Computed values

At the transition-state theory on r2SCAN+rVV10 level, HfCl4 adsorbed on a full inhibitor layer of butylphosphonic acid (bound by BuPO3H2 + OH* → PC4H10O3* + H2O; 3.4 per nm²) on amorphous SiO2 surface bearing 4.1 OH groups per nm² (10 Pa gas pressure, 1.45 nm² cell) (remark: not checked against measurements; one patch of a glass that a learned potential made; the slab has a lower form; with estimated vibrations) shows a log10 θ_mol,eq (fractional, non-reactive) at 250 °C of 0.0.